Calculated properties

According to ωB97X-D3(BJ), gaseous PtI3⁺ (triplet, rearranged, cation of: platinum triiodide) (remark: a ground state's spin is unsure) has a distance between the closest pair of platinum and iodine atoms of 2.465 Å.